Computed values

r²SCAN run on amorphous In2O3, O atom (bonded to 4 In; 3.54 Å from the defect) at interstitial H (charge -1; as a hydroxyl; nearest metals In at 2.7 Å, In at 2.8 Å, In at 2.9 Å, In at 3.0 Å and In at 3.1 Å) (remark: such values missed their lab check; a learned potential made the glass; it may ionize in a larger cell; metals trap two of the electrons, and in HSE06 such forms are almost never as stable as charge +1) finished: quadrupole coupling C_Q of ¹⁷O = 2.73 MHz, field-gradient asymmetry η = 0.60